When the band of the O-H stretch of weakly hydrogen-bonded OH bonded to Si (one mode per cell) at the reacting site before the step O-Ru(EtCp)* + N2H4 → O-Ru(NHNH2)* + EtCpH (earlier: Ru(EtCp)(dmpd) binds at O-H and loses dmpd as Hdmpd; dmpd = 2,4-dimethylpentadienyl) on α-cristobalite SiO2(101) surface with 4.9 single silanol groups per nm² (1.6 nm² cell) is calculated with r²SCAN+rVV10, the mean length of the stretching bonds is 0.969 Å, the Cartesian force constant between the bond's two atoms (along the bond) is 46.7 eV/Å² and the hydrogen-bond length from H to O is 2.31 Å.